Within N12, a substitutional titanium impurity at the niobium site in monoclinic K$_{2}$TaNbO$_{6}$ (space group Cm, monoclinic) (1 in 4) (remark: doubtful: the moment doesn't fit the electron count, so bands are partly filled on this k-mesh) is found to have a M$_{tot}$ per cell of 0.640 Bohr magnetons and a largest on-site spin moment of 0.055 Bohr magnetons.
A neutral tin vacancy defect in anatase-type SnO$_{2}$ (space group I4$_{1}$/amd, tetragonal) (30-atom cell) was studied in r2SCAN, where its M$_{tot}$ per cell equals 4 Bohr magnetons and its largest on-site spin moment equals 0.686 Bohr magnetons.
Within LDA, Te substituting for I (3-fold site) in SrI2 (space group Pbca) (1 in 16) is found to have a M$_{tot}$ per cell of 1 Bohr magnetons.
Within r2SCAN, Mo substituting for Al in AlSb (space group F-43m) (1 in 16) is found to have a M$_{tot}$ per cell of 1 Bohr magnetons and a largest on-site spin moment of 0.916 Bohr magnetons.
Neutral antisite cadmium on the tellurium sublattice in tetragonal Cd$_{7}$Se$_{5}$Te$_{2}$ (space group I$\bar{4}$m2, tetragonal) (28-atom cell) was studied in HSE06 (remark: doubtful), where its M$_{tot}$ per cell equals 0.000 Bohr magnetons.
Ir substituting for Hf in HfGeO4 (space group I41/a) (1 in 10) was studied in BLYP, where its M$_{tot}$ per cell equals 0.999 Bohr magnetons and its largest on-site spin moment equals 0.658 Bohr magnetons.
A neutral iodine vacancy defect in trigonal LiIO$_{3}$ (space group P3, trigonal) (30-atom cell) was studied in PBEsol+D3(BJ), where its M$_{tot}$ per cell equals 1 Bohr magnetons and its largest on-site spin moment equals 0.061 Bohr magnetons.
A substitutional gold impurity at the nickel site in rock salt NiO (6.25% Au) was studied in r2SCAN (remark: not the ground state), where its M$_{tot}$ per cell equals 29 Bohr magnetons and its largest on-site spin moment equals 1.699 Bohr magnetons.
Within WC, Ge substituting for Si in Cu2FeSiS4 (space group Pmn21) (1 in 4) is found to have a M$_{tot}$ per cell of 16 Bohr magnetons and a largest on-site spin moment of 3.065 Bohr magnetons.
A substitutional lithium impurity at the germanium site in thortveitite-type Sc$_{2}$Ge$_{2}$O$_{7}$ (25% Li) was studied in SCAN, where its M$_{tot}$ per cell equals 3 Bohr magnetons and its largest on-site spin moment equals 0.655 Bohr magnetons.
Within HSE06, a neutral Co vacancy in MoCoGa (space group I4mm) (27-atom cell) (remark: doubtful) is found to have a M$_{tot}$ per cell of 12.19 Bohr magnetons.
Within r2SCAN, a substitutional tellurium impurity at the iodine site (next to 2 In, 1 Na and 3 Rb) in monoclinic Rb$_{2}$NaInI$_{4}$ (space group P2/m, monoclinic) (1 in 16) is found to have a M$_{tot}$ per cell of 1 Bohr magnetons and a largest on-site spin moment of 0.247 Bohr magnetons.
Within HSE06, a substitutional germanium impurity at the gallium site (site 4 of 6) in trigonal Ga$_{3}$P$_{2}$As (space group P3m1, trigonal) (1 in 18) (remark: doubtful) is found to have a M$_{tot}$ per cell of 1 Bohr magnetons.
Within r2SCAN, a substitutional titanium impurity at the gadolinium site in A-type Gd$_{2}$O$_{3}$ (1 in 12) is found to have a M$_{tot}$ per cell of 78 Bohr magnetons and a largest on-site spin moment of 6.772 Bohr magnetons.
Within mTASK, a neutral Al vacancy (site 5 of 6) in ScGaAl6N8 (space group Pm) (32-atom cell) is found to have a M$_{tot}$ per cell of 3 Bohr magnetons and a largest on-site spin moment of 0.605 Bohr magnetons.
Within LDA, a neutral O vacancy in MnO2 (space group Fd-3m) (24-atom cell) (remark: not the ground state) is found to have a M$_{tot}$ per cell of 24 Bohr magnetons and a largest on-site spin moment of 3.062 Bohr magnetons.
A neutral hydrogen vacancy defect (site 1 of 2) in monoclinic H$_{3}$CuZnO$_{3}$Cl (space group P2$_{1}$/m, monoclinic) (36-atom cell) was studied in MS1, where its M$_{tot}$ per cell equals 3 Bohr magnetons and its largest on-site spin moment equals 0.698 Bohr magnetons.
Within LDA, a neutral nitrogen vacancy defect (site 3 of 4) in rhombohedral Sn$_{3}$Ge$_{2}$SiN$_{8}$ (space group R3m, rhombohedral) (56-atom cell) (remark: doubtful: the moment doesn't fit the electron count, so bands are partly filled on this k-mesh) is found to have a M$_{tot}$ per cell of 0.500 Bohr magnetons and a largest on-site spin moment of 0.315 Bohr magnetons.
A substitutional tellurium impurity at the scandium site in delafossite ScCuO$_{2}$ (space group R$\bar{3}$m, rhombohedral) (1 in 7) was studied in PBEsol, where its M$_{tot}$ per cell equals 0.999 Bohr magnetons and its largest on-site spin moment equals 0.305 Bohr magnetons.
A substitutional fluorine impurity at the oxygen site (site 3 of 6) in α-CuI$_{2}$O$_{6}$ (1 in 24) was studied in PBEsol, where its M$_{tot}$ per cell equals 3 Bohr magnetons and its largest on-site spin moment equals 0.532 Bohr magnetons.
Within AM05, neutral antisite lead on the sulfur sublattice (next to 6 Pb) in trigonal BaPb$_{2}$S$_{3}$ (space group P$\bar{3}$m1, trigonal) (24-atom cell) (remark: doubtful: the moment doesn't fit the electron count, so bands are partly filled on this k-mesh) is found to have a M$_{tot}$ per cell of 1.668 Bohr magnetons and a largest on-site spin moment of 0.643 Bohr magnetons.
A substitutional bismuth impurity at the magnesium site in cubic MgTiF$_{6}$ (space group Fm$\bar{3}$m, cubic) (1 in 4) was studied in WC, where its M$_{tot}$ per cell equals 1 Bohr magnetons and its largest on-site spin moment equals 0.297 Bohr magnetons.
A neutral magnesium vacancy defect (site 1 of 2) in monoclinic Mg$_{2}$Sn$_{3}$ZnO$_{6}$ (space group Pm, monoclinic) (24-atom cell) was studied in r²SCAN+D3(BJ) (remark: doubtful: the moment doesn't fit the electron count, so bands are partly filled on this k-mesh), where its M$_{tot}$ per cell equals 1.25 Bohr magnetons and its largest on-site spin moment equals 0.175 Bohr magnetons.
A substitutional germanium impurity at the bismuth site in tetragonal LaBiO$_{2}$Te (space group I4mm, tetragonal) (1 in 5) was studied in r2SCAN (remark: doubtful: the moment doesn't fit the electron count, so bands are partly filled on this k-mesh), where its M$_{tot}$ per cell equals 0.773 Bohr magnetons and its largest on-site spin moment equals 0.148 Bohr magnetons.
A neutral Y vacancy in Y2SSeH2 (space group P-3m1) (24-atom cell) was studied in PBEsol (remark: doubtful: the moment doesn't fit the electron count, so bands are partly filled on this k-mesh), where its M$_{tot}$ per cell equals 1.89 Bohr magnetons and its largest on-site spin moment equals 0.249 Bohr magnetons.
A Bi-for-Se substitution (Bi_Se) in a sheet of Mo2SSeTe2 (substituted fraction x = 1/6) was studied in N12 (remark: doubtful), where its M$_{tot}$ per cell equals 0.495 Bohr magnetons and its largest on-site spin moment equals 0.088 Bohr magnetons.
A substitutional ruthenium impurity at the yttrium site (site 1 of 2) in cubic Y$_{2}$O$_{3}$ (1 in 16) was studied in vdW-DF-cx+U, where its M$_{tot}$ per cell equals 0.999 Bohr magnetons and its largest on-site spin moment equals 0.808 Bohr magnetons.
Within TASK, a substitutional aluminum impurity at the bismuth site in trigonal SrBi$_{2}$O$_{6}$ (space group P$\bar{3}$1m, trigonal) (1 in 6) is found to have a M$_{tot}$ per cell of 2.001 Bohr magnetons and a largest on-site spin moment of 0.310 Bohr magnetons.
Fe substituting for Cd in chalcopyrite CdSnAs2 (space group I-42d) (1 in 8) was studied in PBEsol (remark: doubtful: the moment doesn't fit the electron count, so bands are partly filled on this k-mesh), where its M$_{tot}$ per cell equals 3.583 Bohr magnetons and its largest on-site spin moment equals 2.744 Bohr magnetons.
A neutral Ga vacancy (site 2 of 2) in InGa2Al3P6 (space group P3m1) (48-atom cell) was studied in LDA (remark: doubtful: the moment doesn't fit the electron count, so bands are partly filled on this k-mesh), where its M$_{tot}$ per cell equals 1.146 Bohr magnetons and its largest on-site spin moment equals 0.554 Bohr magnetons.
A substitutional hafnium impurity at the barium site in rock salt BaO (1 in 16) was studied in r2SCAN (remark: doubtful), where its M$_{tot}$ per cell equals 0.424 Bohr magnetons and its largest on-site spin moment equals 0.013 Bohr magnetons.
A substitutional chlorine impurity at the selenium site (site 4 of 4) in triclinic Se$_{2}$F (space group P1, triclinic) (6.25% Cl) was studied in rVV10 (remark: doubtful: the moment doesn't fit the electron count, so bands are partly filled on this k-mesh), where its M$_{tot}$ per cell equals 0.562 Bohr magnetons and its largest on-site spin moment equals 0.160 Bohr magnetons.